Simulation summary

[r²SCAN+rVV10] TiWO4 (space group Cmmm), (112) surface: work function = 4.03 eV
[r2SCAN meta-GGA] Os2TiAl (space group Fm-3m), (210) surface: work function = 4.47 eV
[r2SCAN meta-GGA] cubic PdAuAl2 (space group Fm-3m), (331) surface plane: work function = 4.62 eV
[r2SCAN meta-GGA] DyNi3Al9 (space group R32), (10-14) surface, no spin: work function = 4.00 eV